DFT results

When a Fe$_{3}$Ti/a-Al$_{2}$O$_{3}$ gate stack is calculated with r²SCAN (remark: a learned potential made the glass; this method failed a lab check: effective work function on HfO₂), the effective work function is 4.11 eV.
When a Hf$_{3}$Ni/a-ZrO$_{2}$ gate stack is calculated with r²SCAN (remark: a learned potential made the glass; this method failed a lab check: effective work function on HfO₂), the effective work function is 3.70 eV.
When GaPt on amorphous ZrO2 is calculated with r²SCAN (remark: a learned potential made the glass; this method failed a lab check: effective work function on HfO₂), the effective work function is 4.23 eV.
When a CdNi/a-Al$_{2}$O$_{3}$ gate stack is calculated with r²SCAN (remark: a learned potential made the glass; this method failed a lab check: effective work function on HfO₂), the effective work function is 3.88 eV.